First-principles data

Compound	Space group	Case	Theory	Calculated VBM–CBM gap [eV]	measured
Fe	I4/mmm, tetragonal	under +3.38% shear between [110] and [001]	WC	0.00	unstrained Fe (Im-3m): band gap 0 eV (a metal, no gap)
SnPb5Se6	P2/m, monoclinic	+1.6% (010) biaxial strain	HSE06	0.40	-
GeOSe	P213, cubic	lattice fixed to that of ZrOSe	HSE06	0.00	-
ordered Ba0.5Sr0.5TiO3	P4/mmm, tetragonal	under +6.75% shear between [110] and [001]	HSEsol	2.85	Ba0.5Sr0.5TiO3 (alloy, Pm-3m): optical gap 3.2 eV (film, spin-coated at 8000 rpm on Si(100), annealed 850 C, reflectance Tauc plot)
ZrSi2N4	P21/m	-	HSE06@PBE	3.26	-
hexagonal CdS	-	-	WC	0.97	band gap 2.45 eV (wurtzite)
ordered Sc0.5In0.5N	C2, monoclinic	-	r2SCANh	2.79	-
AlBNP	P-6m2	+2% uniaxial strain along [11-20], other dimensions held	PBE+D3(BJ)	0.15	-
In2YLaO6	P3m1, trigonal	under 6 GPa	HSE06@PBE	2.93	-
NiPtCoAl	Pmmm, orthorhombic	-	MS2	0.00	-
SnC	P3m1, trigonal	-	HSE06@PBE	1.39	-
ordered KTa0.5Nb0.5O3	Pm, monoclinic	-	HSE06@PBE	3.78	KTa0.5Nb0.5O3 (alloy): band gap 3.6 eV
zinc-blende BP	F-43m	-	B3LYP	2.76	band gap 2.0 eV (zinc blende)
TiOsTe	F-43m	-	GW (G0W0 from PBE)	0.67	-
ordered Hf0.75Ti0.25Se2	Pmm2, orthorhombic	-	HSE06+D3(BJ)	1.07	-
KLaZr2O6	I-42m	+1.2% biaxial strain in the (001) plane	PBEsol	3.58	-